Simulation summary

Task: estimate the B3LYP-D4/C-PCM result for the fourth intermediate in the aqueous cleavage of the Ge-O bond of Ge(OH)F2-OGe(OH)3 (a cluster model of GeO2) by H2O2 (keeping its O-O bond) (3 further explicit waters, etchant at 1 mol/L, associative path; at this point: adduct).
Answer: d(Ge–O) for the bond to the leaving group 2.089 Å

Q: What does r2SCAN-D4//ωB97X-D3(BJ) give for the vapor-phase ligand metathesis of Zn(C2H5)2 with AlH3 giving ZnH(C2H5) and AlH2(C2H5) (remark: not checked against measurements)?
A: The ΔH_rxn at 298 K is -20.3 kJ/mol.

Task: estimate the DFT-r2SCAN result for a Zn atom (bonded to 4 O; 2.74 Å from the defect) at an O vacancy holding one H (charge +1; as H on metal; the missing O was bonded to 2 In and 2 Zn; nearest metals In at 2.1 Å, Zn at 2.2 Å, In at 2.5 Å, Zn at 2.7 Å and Zn at 2.7 Å) in non-crystalline In-Zn oxide of metal composition In:Zn = 1:3 (remark: such values missed their lab check; a learned potential made the glass).
Answer: nuclear quadrupole coupling constant C_Q of ⁶⁷Zn 34.4 MHz and η (EFG) 0.32

Task: estimate the DFT-PBEsol result for randomly distributed Ni vacancies in nickel monosilicide (NiSi) (Pnma, #62) (defect-to-lattice-site ratio 6.2:100, corresponding to 12% of the nickel positions) (remark: a cell changed shape, which a film might not allow).
Answer: atomic RMSD from ideal lattice sites 0.14 Å and largest principal strain against the perfect crystal at equal volume (in any cell, uncertain by up to 2 points) 5.1 %